TiVRu2 in Fm-3m / r2SCAN + SOC / orbital moments (spins along c, V): 0.002 μB
hexagonal intermetallic Ni3RuRh3 in P63/m / r2SCAN + SOC / orbital moments (spins along c, Ru): -0.006 μB / orbital moments (spins along c, Rh): 0.013 μB / orbital moments (spins along a, Rh): 0.013 μB